First-principles data

According to r²SCAN, the (001) facet of copper silver sulfide (AgCuS) (Pnma) (remark: perhaps lowered by a distortion) has a surface energy of 0.44 J/m2.

At the r²SCAN level, the Ag₁₆Al₁₆SSe₂₄Te₇ (24-1) surface (C2) shows a surface energy of 0.38 J/m2.